Within r2SCAN molecular dynamics, the recoil ejection of F from the surface of rearranged form of fluorinated rutile TiO2(110), with terminal F and bridging F (single recoil event of 6.419 eV, outermost F knocked outward at 0° to the surface normal, 1 F-Ti bond to the substrate, 1.15 nm² supercell at 0 K) is found to have a magnetic moment within the F's atomic spheres (at 7.01 fs) of 0.00 μB, a magnetic moment within the F's atomic spheres (at 15.67 fs) of 0.00 μB, a magnetic moment within the F's atomic spheres (at 26.98 fs) of 0.25 μB, a magnetic moment within the F's atomic spheres (at 38.99 fs) of 0.40 μB and a magnetic moment within the F's atomic spheres (at 56.27 fs) of 0.52 μB. Within HISS + transition-state theory with r2SCAN prefactors, interstitial hydrogen in amorphous indium hafnium zinc oxide (In:Hf:Zn = 3:1:2) (145-atom supercell, sample 5) (remark: a learned potential made the glass; the activation energy is too high, to judge by measurements on In-Ga-Zn oxides) is found to have a log10 of the defect's diffusivity in cm²/s (charge +1, at 100 °C) of -19.0, a log10 of the defect's diffusivity in cm²/s (charge +1, at 200 °C) of -15.3, a log10 of the defect's diffusivity in cm²/s (charge +1, at 300 °C) of -12.9 and a log10 of the defect's diffusivity in cm²/s (charge +1, at 400 °C) of -11.3. the transition state of the gas-phase protolysis Hf(CH3O)4 + HI → Hf(CH3O)3I + CH3OH (singlet path) was studied in ωB97X-D3(BJ), where its Hf-O distance (breaking bond) equals 2.00 Å, its Hf-O Mayer bond order (breaking bond) equals 0.79, its H-I distance (breaking bond) equals 1.67 Å, its H-I Mayer bond order (breaking bond) equals 0.84, its Hf-I distance (forming bond) equals 3.61 Å and its Hf-I Mayer bond order (forming bond) equals 0.13. Within PBEsol, diffusion of the pair of substitutional S and a vacancy on Al sites along the Σ11 (113)[1-10] symmetric tilt grain boundary in L12 Al3Sc (remark: not checked against measurements; a lower path may exist) is found to have a migration barrier (along [1-10]) of 1.36 eV, a migration barrier (along [33-2]) of 1.71 eV, a migration barrier in the easiest direction minus the bulk's of 0.01 eV and a migration barrier in the easiest direction minus the bulk's, plus the segregation energy of -0.84 eV. The reaction AlMe3 → AlMe2* + Me* (dissociative adsorption) on clean monoclinic WO3(001) (surface cell area 1.08 nm²) was studied in HSE06-D3(BJ)//r2SCAN+rVV10 (remark: r2SCAN+rVV10 missed its lab check on barriers; charge probably enters the slab's conduction band, so it's sensitive to the k-mesh and method), where its activation barrier (from the adsorbed state) equals 0.76 eV and its overall barrier (largest rise from any state to a later one) equals 0.76 eV. Within optB88-vdW//rev-vdW-DF2, HfH(NH2)Cl adsorbed on Hf/N-terminated HfN(100) (remark: the same calculation in rev-vdW-DF2 missed its lab check) is found to have a formation energy (against Hf(s), HCl(g), NH3(g) and H2(g)) of -4.40 eV. a 5-layer stack of InSe in AbbA BccB AbbA BccB CaaC stacking (stacking listed bottom to top, anions in uppercase) was studied in optB86b-vdW (remark: not checked against measurements), where its mean electrostatic potential at layer 2's atoms minus layer 1's (from the bottom) equals 10.5 mV, its mean electrostatic potential at layer 3's atoms minus layer 2's (from the bottom) equals 14.8 mV, its mean electrostatic potential at layer 4's atoms minus layer 3's (from the bottom) equals -10.7 mV and its mean electrostatic potential at layer 5's atoms minus layer 4's (from the bottom) equals -28.9 mV. A Ga atom (bonded to 3 N at 1.97 to 2.10 Å and 1 Ga at 2.67 Å; 1.8 Å from the defect's centre; 6.4 Å into the GaN from the interface at the Ga face (0001) of GaN) at an N vacancy (charge -1; 6.2 Å into the GaN from the interface at the N face (000-1) of GaN) in a stack of pseudomorphic Al0.25Ga0.75N/GaN(0001) was studied in r2SCAN ΔSCF on HSE06 geometries (remark: atoms' shifts narrowly missed their lab check; one small model of the interface; the alloy is an ordered stand-in), where its core-level Ga 2p binding-energy shift (relative to the mean line inside the GaN without the defect) equals -0.84 eV. Interstitial As in wurtzite GaN [P63mc] (charge +3, no free-carrier scattering, 1e20 defects/cm³) was studied in PBEsol (partly with r2SCAN force constants) + T-matrix and Boltzmann transport (remark: the same calculation in r2SCAN missed its lab check on dopants that give free carriers; the defect's scattering is probably a little low; rough, as an atom is too loosely held to be harmonic), where its lattice thermal conductivity at 300 K (perpendicular to c) equals 74.0 W/(m K) and its lattice thermal conductivity at 300 K (along c) equals 62.1 W/(m K). Within ωB97M-V//ωB97X-D3(BJ), gaseous PtMe2(NH2) (name: amidodimethylplatinum) (remark: not checked against measurements) is found to have an adiabatic ionization energy of 7.36 eV. interstitial H near the interface of SiO2 on relaxed Si0.75Ge0.25(001) (0.2 Å into the Si0.75Ge0.25 from interface 1, bonded to 2 Si at charge +1, bonded to 1 Si at charge -1, Fermi level at the VBM of Si0.75Ge0.25, against H2 molecules) was studied in r²SCAN (remark: one site in one model; not checked against measurements), where its formation energy (charge +1) equals 0.70 eV and its formation energy (charge 0) equals 1.36 eV. Within r2SCAN+rVV10, an Al atom (in C4H10Al; bonded to 2 C, and to 2 F of the surface) of reacted AlEt3 (split into C4H10AlF (with F from the slab, on F) and C2H5 (on Si)) on β-Si3N4(0001) with 6.0 F and 6.0 NH per nm² (coverage 0.67 per nm²) (remark: other products may be lower) is found to have a shortest bond length Al-C of 1.95 Å, a longest bond length Al-C of 1.96 Å, a shortest bond length Al-F (to the surface) of 1.68 Å, a longest bond length Al-F (to the surface) of 2.05 Å and a height above the adsorbate-free surface's top heavy atom of 2.0 Å. Hf on Bi's site in rhombohedral Bi2Te3 [R-3m] (with the pure elements as reservoirs) was studied in rev-vdW-DF2 with HSE06 band edges (remark: not checked against measurements), where its formation energy with Fermi level in mid gap equals -1.28 eV and its most stable charge with Fermi level in mid gap equals 1 e. A Zn atom (bonded to 4 O; 2.46 Å from the defect) at an O vacancy (charge +2; the missing O was bonded to 2 Ga and 1 Zn; nearest metals Ga at 2.2 Å, Zn at 2.5 Å, Ga at 2.9 Å, Ga at 3.0 Å and Ga at 3.2 Å) in a-In–Ga–Zn–O with cation ratio In:Ga:Zn = 1:4:1 was studied in r²SCAN (remark: not checked against measurements; a learned potential made the glass; includes a lasting rearrangement of the glass; without the cell's charged background, about 0.2 eV higher per unit of positive charge; with the core hole its sign may differ), where its initial-state Zn 1s binding-energy shift (relative to its element's mean in the defect-free film) equals 0.13 eV and its initial-state Zn 1s binding-energy shift (relative to the same atom without the defect) equals -0.11 eV. Within ωB97X-D3(BJ), SiH2Cl2 + H2 → SiH3Cl + HCl (gas-phase protonolysis) is found to have a Si-Cl distance (reacting bond in the first reactant) of 2.04 Å, a Si-Cl Mayer bond order (reacting bond in the first reactant) of 1.18, a Hirshfeld charge on the Si in the first reactant of 0.35 e, a H-H distance (reacting bond in the second reactant) of 0.76 Å and a H-H Mayer bond order (reacting bond in the second reactant) of 1.00. The (Hf_Si–Na_i) defect complex in α-quartz silica [P3_221] (spin magnetic moments of 1 and 0 μB in charge states 0 and -1, respectively) was studied in r²SCAN (remark: one charge is never the lowest (negative U); one vibration describes it poorly; from an extrapolated curve; such values missed their lab check), where its Huang Rhys factor (charge -1, from the geometry of charge 0) equals 81. Within r2SCAN + T-matrix and Boltzmann transport, Cl_i in zincblende boron phosphide (charge state +1, free-carrier scattering neglected) (remark: this method missed its lab check on dopants that give free carriers) is found to have a threshold defect concentration (lowering the lattice thermal conductivity at 300 K by 10%) of 3.6e+18 cm⁻³ and a threshold defect concentration (lowering the lattice thermal conductivity at 300 K by 50%) of 5.8e+19 cm⁻³. The removal of one surface atom as Mo(g) on initially bare Mo(100), after adsorbing 1.3 H per nm² (0.79 nm² cell) was studied in RPBE//r2SCAN+rVV10 (remark: not checked against measurements; an upper bound; r2SCAN+rVV10's magnetism here may be an artefact), where its removal energy (at the easiest site found, with any ligands taken from the surface) equals 5.95 eV. Te_O in bixbyite indium oxide (spin magnetic moments of 1 and 0 μB in charge states +5 and +4, respectively) was studied in r²SCAN (remark: one charge is never the lowest (negative U); it has rearranged away from the named sites; an unsure charge correction; one charge would lose its carrier to a band; such values missed their lab check), where its emission width at 0 K (electron capture at charge +5) equals 0.43 eV. A Zn atom (bonded to 4 O at 1.90 to 2.05 Å) in a-In–Ga–Zn–O with cation ratio In:Ga:Zn = 2:1:2 (non-defective cell, melt-quench realization 7) was studied in r2SCAN with semicore states (remark: such values missed their lab check; a learned potential made the glass; the sign means little, as η is near 1), where its quadrupole coupling C_Q of ⁶⁷Zn equals -19.4 MHz. Phosphorus substituting for carbon adjacent to vanadium substituting for silicon in 4H-silicon carbide (4H polytype, charge +1, spin 1/2, on the quasi-cubic site of C and the quasi-cubic site of Si, about Cs symmetry, nucleus: Si with 3 C at 1.86 to 1.87 Å and 1 P at 2.17 Å, 3.76 Å from the atom with the most spin, mean of 2 alike) was studied in HSE06 (remark: the isotropic part lacks core polarization), where its isotropic ²⁹Si hyperfine coupling a equals -7.56 MHz and its axial ²⁹Si hyperfine coupling b (A∥ = a + 2b) equals -1.05 MHz. Interstitial titanium (Ti_i) diffusion in ZrSi2 (zirconium disilicide) [Cmcm] (unit cell chosen so that c < a < b) was studied in r²SCAN, where its Bader charge of Ti (in the lowest state) equals 0.90 e, its magnetic moment of Ti (in the lowest state) equals 0 μB, its relaxation volume (in the lowest state) equals 24.0 Å³, its shortest Ti-Si distance (in the lowest state) equals 2.33 Å and its shortest Ti-Zr distance (in the lowest state) equals 2.85 Å. One H2O molecule in amorphous GeSe was studied in r2SCAN+rVV10 (remark: not checked against measurements; a learned potential made the glass; in some cells a lower path may be missing, or what the saddle joins is unconfirmed, or the barrier is only a lower bound for its path), where its barrier to permeation (highest point of the easiest path through the glass, relative to the free gas, median over 5 cells) equals 0.61 eV, its barrier to permeation with zero-point energy (highest point of the easiest path through the glass, relative to the free gas, median over 5 cells) equals 0.67 eV, its barrier to diffusion (highest point of the easiest path through the glass, relative to the lowest site, median over 5 cells) equals 1.10 eV and its barrier to diffusion with zero-point energy (highest point of the easiest path through the glass, relative to the lowest site, median over 5 cells) equals 1.08 eV. Within r²SCAN, an O atom (bonded to 3 In; 3.83 Å from the defect) at an O vacancy (charge 0; the missing O was bonded to 4 In; nearest metals In at 1.8 Å, In at 1.9 Å, In at 2.3 Å, In at 2.8 Å and Zn at 3.8 Å) in amorphous In-Ga-Zn oxide (In:Ga:Zn = 3:1:1) (remark: such values missed their lab check; a learned potential made the glass; the structure isn't a minimum in HSE06; includes a lasting rearrangement of the glass) is found to have a quadrupole coupling C_Q of ¹⁷O of 5.17 MHz and a field-gradient asymmetry η of 0.59. Within r2SCAN+rVV10, a Pca2_1 ZrO2 (011) slab in vacuum (8 cation layers) (polar c axis, bare surfaces) (remark: not checked against measurements) is found to have an energy of the crystal that it was cut from relative to the bulk monoclinic (P21/c) phase of 34.8 meV per cation. Ru_i in sapphire (alumina) (charge +3, spin 1/2, about C1 symmetry, nucleus: Al with 6 O at 1.85 to 1.99 Å, 3.37 Å from the atom with the most spin, the lower in isotropic coupling's size of 2 such) was studied in DD-PBE0 on HSE06 geometries (remark: the isotropic part lacks core polarization), where its isotropic ²⁷Al hyperfine coupling a equals 7.66 MHz and its axial ²⁷Al hyperfine coupling b (A∥ = a + 2b) equals 1.20 MHz. Sr on Hf's site next to interstitial H in HfO2 [Pca21] (charge -1, C1 symmetry, local vibrational mode: the 3rd highest of 3, a bend or wag of H across its bond to O) was studied in HSE06 at r2SCAN's lattice (remark: the structure may be metastable in r2SCAN; may lie within the host's longitudinal optical band), where its harmonic wavenumber equals 833 cm-1. Within PBEsol ΔSCF on r2SCAN+rVV10 geometries, an F atom (bonded to Si of the surface; one of 3 alike) of reacted ClF3 (split into Cl (on Si) and 3 × F (on Si)) on clean CoSi2(111) surface with Si–Co–Si trilayer termination (surface coverage 0.91 nm⁻²) (remark: not checked against measurements; other products may be lower) is found to have a core-level F 1s binding-energy shift (relative to F bonded to Cl in gaseous ClF3, a mean over 3 such atoms, after adding the adsorbate-free surface's work function) of -2.91 eV. Within ωB97X-D3(BJ), the metathesis reaction GaF3 + Ga(CH3)3 → Ga(CH3)F2 + Ga(CH3)2F in the gas phase is found to have a Ga-F distance (reacting bond in the first reactant) of 1.73 Å, a Ga-F Mayer bond order (reacting bond in the first reactant) of 1.06, a Hirshfeld charge on the Ga in the first reactant of 0.83 e, a Ga-C distance (reacting bond in the second reactant) of 1.97 Å, a Ga-C Mayer bond order (reacting bond in the second reactant) of 1.03 and a Hirshfeld charge on the Ga in the second reactant of 0.52 e. One N2 molecule in a-Nb2O5 (guest in the most stable position of one cell, its centre 2.77 Å from the nearest atom of the empty glass, nearest guest–host pair N–Nb at 2.60 Å) was studied in PBE0-D3(BJ) on r2SCAN+rVV10 geometries (remark: not checked against measurements; a learned potential made the glass), where its solution energy (from the free gas, negative if bound) equals -0.36 eV. Within RPBE//rev-vdW-DF2, the deposition of MoSi2(s) from MoCl4(g) and 4 SiH3N(CH3)2(g), releasing 4 CH3NCH2(g), 2 SiCl2(g) and 8 H2(g) (remark: this method missed its lab check, putting depositions too far uphill) is found to have an electronic reaction energy of 3.88 eV, a reaction free energy with each gas at 1 bar (200 °C) of -2.43 eV, a reaction free energy with each gas at 1 bar (300 °C) of -3.53 eV and a reaction free energy with each gas at 1 bar (400 °C) of -4.65 eV. gaseous C6H5Cl (name: chlorobenzene) was studied in binary-encounter-Bethe (BEB) theory on G0W0 levels//ωB97X-D3(BJ) (remark: not checked against measurements), where its electron-impact ionization rate coefficient (Maxwellian electrons, kT = 2 eV) equals 4.9e-16 m³/s, its electron-impact ionization rate coefficient (Maxwellian electrons, kT = 3 eV) equals 3.8e-15 m³/s, its electron-impact ionization rate coefficient (Maxwellian electrons, kT = 5 eV) equals 2.4e-14 m³/s and its electron-impact ionization rate coefficient (Maxwellian electrons, kT = 10 eV) equals 1.2e-13 m³/s.